DFT results

r2SCAN predicts that a •N≡Ga3 dangling bond with an added H, near the interface of Si3N4 on polar-face GaN (in the GaN, 1.0 Å away from interface 2 with Si3N4, nitrogen face (000-1)) (remark: one site in one model; shallow levels aren't counted; a lower structure may be missing; a form with H as a separate proton is probably lower) has a stable charge across the gap of GaN of 0.00 e.
HSE06 gives an N vacancy with added S near the interface of Al2O3 on GaN(0001) (1.5 Å into the GaN from interface 1, the Ga face, (0001), of GaN against Al2O3) (remark: one site in one model; shallow levels aren't counted) a stable charge across the gap of GaN of 1 e.
HISS gives Mg on Ga's site with added H near the interface of pseudomorphic Al0.25Ga0.75N on GaN(0001) (in the GaN, 3.7 Å away from interface 1 with Al0.25Ga0.75N, gallium face (0001)) (remark: one site in one model; shallow levels aren't counted) a stable charge across the gap of GaN of 0.00 e.